Computed values

Crystal	Space group	Theory	G-modulus [GPa]	E-modulus [GPa]
scandium tin oxide Sc3SnO	Cmcm	r2SCAN+rVV10	72	175
NdNiP2	I-4m2	DFT-r2SCAN	81	199
Hf2ZrGaN	Cmcm	r2SCAN+rVV10	107	264
Ba2O(SeO4)	P21/c	DFT-r2SCAN	21	55
bismuth molybdenum oxide Bi6MoO12	R-3	r2SCAN+rVV10	27	74
Hf3ZnO	Cmcm	DFT-r2SCAN	89	226
intermetallic Mg4Ag3Sn	R-3m	DFT-r2SCAN	18	50
barium lanthanum oxide Ba2La2O5	Pbam	DFT-r2SCAN	25	66
lithium zinc gallium selenide LiZn2GaSe4	I-42m	r2SCAN+rVV10	25	64
calcium titanium ruthenium oxide Ca2TiRuO6	P21/c	DFT-r2SCAN	97	250
NaCuTiS3	Pnma	r2SCAN+rVV10	26	66
yttrium ruthenium germanide Y2Ru3Ge5	Ibam	DFT-r2SCAN	76	196
intermetallic Sc2Zr2Co2In5	P2/m	DFT-r2SCAN	49	123
Sc6FeAl2	P-62m	DFT-r2SCAN	37	95
ordered W0.5Mo0.5Si2	P4/mmm	DFT-r2SCAN	202	468
rubidium tantalum nickel sulfide Rb2TaNiS4	C2/c	r2SCAN+rVV10	11	28
intermetallic Zr3Cu2Zn	Fd-3m	DFT-r2SCAN	39	105
Th5Ge3	P63/mcm	r2SCAN+rVV10	43	111
aluminum titanium nitride AlTi7N8	Fm-3m	DFT-r2SCAN	195	478
barium phosphide Ba5P4	Pnma	r2SCAN+rVV10	19	49
K3Al2As3	P21/m	DFT-r2SCAN	10	26
lanthanum rhenium silicide LaRe2Si2	Imma	DFT-r2SCAN	103	252
lanthanum platinum silicide LaPt2Si2	P4/nmm	DFT-r2SCAN	57	151
cerium iron carbide Ce3FeC3	P63/m	DFT-r2SCAN	45	117
Nb3SiC	Cmcm	DFT-r2SCAN	124	316
intermetallic Pd6Al5	Immm	DFT-r2SCAN	42	116
zinc gallium tin antimonide ZnGaSnSb3	Imm2	r2SCAN+rVV10	28	71
Bi3Mn2O6Cl	P2/c	r2SCAN+U+rVV10	16	42
lanthanum zirconium nitride La2ZrN3	Immm	DFT-r2SCAN	84	211
Ba3Sr4O7	Immm	DFT-r2SCAN	46	116
W2Tc3Al	P4/mmm	DFT-r2SCAN	145	369
BaTi2As2O	P4/mmm	DFT-r2SCAN	41	105